Compound  System  Functional  Median speed (heat carriers along the worst direction) [km/s]  Median lifetime (heat carriers along the worst direction) [ps]
matlockite-type YOCl  T = 300 K  r²SCAN  1.8  2.5